Calculated properties

According to r²SCAN+U, Sr4CoTaO8 [Cmmm] has a static ε_r of 15.7.

According to r²SCAN+U+rVV10 and HSE06, C2H9FeNO7P2 [P-1] has a static ε_r of 5.2.

When Ge3N4 (phase not stated) is measured, the static permittivity is 6.5 (film). According to r2SCAN, α-germanium nitride has a static ε_r of 9.2.

At the r²SCAN and r²SCAN+rVV10 level, Y2GeTe4 [C2/m] shows a static ε_r of 46.0.

At the r2SCAN level, AgInZrS4 [Imma] shows a static ε_r of 26.3.

According to r2SCAN, MgHgS2 [P-4m2] has a static ε_r of 12.2.

According to r²SCAN and r²SCAN+rVV10, W3Te4Se2 [P-6m2] has a static ε_r of 13.6.

According to r²SCAN and r²SCAN+rVV10, CaGa2Se4 [Cccm] has a static ε_r of 11.7.

At the r2SCAN level, CaMg2WO6 [R3] shows a static ε_r of 14.4.

According to r2SCAN, HfGe2O6 [C2/c] has a static ε_r of 8.2.

At the r2SCAN level, GaP3O9 [P21/c] shows a static ε_r of 4.6.

At the r²SCAN and r²SCAN+rVV10 level, PdGeSeS2 [C2/m] shows a static ε_r of 8.7.

According to r²SCAN and r²SCAN+rVV10, PdP2S6 [C2] has a static ε_r of 12.3.

At the r2SCAN level, BaHf(BO3)2 [R-3] shows a static ε_r of 12.7.

At the r2SCAN level, Lu2O2(O2) [C2/m] shows a static ε_r of 10.6.

At the r2SCAN level, Na2SnO3 [C2/c] shows a static ε_r of 8.8.

According to r2SCAN, K2HgO2 [I4/mmm] has a static ε_r of 6.0.

In experiments on Sr(La0.5Nb0.5)O3 (alloy, P21/c), the static permittivity is 37 (ceramic, microwave). At the r2SCAN level, Sr2LaNbO6 [P21/c] shows a static ε_r of 40.3.

At the r2SCAN level, delafossite AgRhO2 [R-3m] shows a static ε_r of 12.2.

At the r2SCAN level, BaAl2Ti2O8 [P-3] shows a static ε_r of 7.7.

According to r²SCAN+U and HSE06, Co2V2O7 (cobalt pyrovanadate) [C2/m] has a static ε_r of 57.1.

At the r²SCAN and r²SCAN+rVV10 level, Ba3TaAs3O [Pnma] shows a static ε_r of 13.3.

According to r2SCAN, Lu4Hf3O12 [P-1] has a static ε_r of 17.9.

According to r2SCAN, NdMoBO6 [P21/c] has a static ε_r of 13.1.